Computed values

formula & space group & system & expt. & method & remark & result \\
\hline
orthorhombic Cs$_2$PdF$_3$I & Amm2 & - & - & PET-MAD-S 1.6 (machine-learned potential) & without LO-TO splitting & ω$_{max}$(Γ) 489 cm-1 \\
rhombohedral ordered K$_{0.5}$Na$_{0.5}$SrCl$_3$ & R3 & - & - & DFT-LDA & - & calculated direct band gap 4.920 eV \\
tetragonal Pt$_5$Ni$_4$Ag & P4/mmm & - & - & EAM (force field) & without LO-TO splitting & ω$_{max}$(Γ) 244 cm-1 \\
orthorhombic MoCr$_2$InB$_4$ & Pmmm & - & - & PET-OMat-S (machine-learned potential) & - & wavenumber of the lowest-lying optical phonon at the Brillouin zone centre (negative if imaginary) 75.14 cm-1 \\
triclinic C$_8$H$_6$N$_2$O$_2$Se$_4$ & P$\bar{1}$ & - & - & HSE06+D3(BJ) & - & calculated direct band gap 1.338 eV; m$_h$* (harmonic average over directions) 0.522 m₀ \\
trigonal InGeP & P3m1 & +1.5% biaxial strain in the (0001) plane, other dimensions held & - & HSE & - & calculated bandgap 0.5 eV \\
rhombohedral Lu$_6$TeO$_{12}$ & R$\bar{3}$ & on the lattice of Bi6TeO12 & - & SevenNet-l3i5 (machine-learned potential) & - & single-crystal elastic constant C44 56.85 GPa; VRH Poisson's ratio 0.232; longitudinal sound speed in the polycrystalline material 3.093 km s⁻¹; S-wave velocity of the polycrystalline material 1.828 km s⁻¹; Debye temperature Θ$_D$ from the average sound velocity 240.4 K \\
hexagonal Fe$_6$BSi$_2$ & P$\bar{6}$2m & - & - & r²SCAN & - & E$_{form}$ -0.3 eV atom⁻¹ \\
cubic FePd$_7$ & Fm$\bar{3}$m & - & - & HSE & - & DOS near E$_F$ (about ±0.2 eV) 0.463 states/eV per atom; electron spin polarization in an energy window around E$_F$ -62.64 %; maximum atom-resolved spin moment 3.820 Bohr magnetons \\
orthorhombic ZrRu$_3$N$_4$ & Cmmm & - & - & MACE-MPA-0 (machine-learned potential) & - & atomic volume 10 Å3/atom \\
tetragonal Y$_2$Cu$_4$As$_5$ & I4/mmm & - & - & r²SCAN & - & calculated bandgap 0.0 eV \\
rhombohedral CsIF$_6$ & R$\bar{3}$ & - & - & r²SCAN & - & onset energy of strong light absorption (abs. coeff. 10/μm) 4.405 eV; optical reflectance for 589 nm light 7.255 %; refractive index at 589 nm 1.737; optical constant k at λ = 589 nm 0.000; refractive index at 193 nm 1.653 \\
monoclinic Ca$_3$MgZn$_2$N$_2$Sb$_2$ & Pm & - & - & GGA-PBEsol & - & DOS near E$_F$ (about ±0.2 eV) 0.094 states/eV per atom \\
Co2PtNi & Amm2 & - & - & GGA-PBEsol & - & maximum atom-resolved spin moment 1.894 Bohr magnetons \\
Ni3Ag & Pmm2 & - & - & PET-OMat-S (machine-learned potential) & - & atomic volume 13 Å3/atom \\
trigonal Sr$_3$Mg$_2$Ag$_2$Bi$_4$ & P$\bar{3}$m1 & +2.4% biaxial strain in the (0001) plane & - & r²SCAN & - & strain energy E$_s$ 11.03 meV/atom; avg. in-plane stress (+ = tension) 2.294 GPa \\
A15 Cr & - & - & a = 4.588 Å (Cr3Si type), density = 7.152 g/cm³ (Cr3Si type) & r²SCAN & - & unit cell dimension a 4.493 angstrom; mass per unit volume 7.618 g/cm³; mean nearest-neighbour (NN) spacing 2.313 angstrom \\
tetragonal SrZn$_4$Ge$_3$ & P4/mmm & - & - & GGA-PBEsol & - & DOS near E$_F$ (about ±0.2 eV) 0.225 states/eV per atom; Hill shear modulus 23.26 GPa; Young's modulus E in the Hill approximation 62.53 GPa; single-crystal elastic constant C11 90.15 GPa; single-crystal elastic constant C12 54.37 GPa; single-crystal elastic constant C13 53.14 GPa \\
Au5Sn & R32 & - & - & r²SCAN & doubtful: two programs disagree under PBEsol & refractive index at 193 nm 1.492 \\
tetragonal Zr$_4$Ni$_4$LiAg & P4/m & - & - & r²SCAN & - & atomic volume 17 Å3/atom \\
LaRuPbSi & P21/m & - & - & optB88-vdW & - & DOS near E$_F$ (about ±0.2 eV) 0.410 states/eV per atom \\
Mn6BGe2 & P-62m & +1.5% uniaxial strain along [11-20] & - & DFT-LDA & - & magnetic moment per atom 1.7 Bohr magnetons per atom \\
rhombohedral Ga$_2$S$_2$Se & R$\bar{3}$m & on the lattice of Sc2S2Se & - & DFT-LDA & - & calculated bandgap 0.0 eV \\
monoclinic Cu$_2$HgZrS$_2$Te$_2$ & C2 & -0.75% uniaxial strain along [001] & - & PET-OMat-S (machine-learned potential) & - & atomic volume 26 Å3/atom \\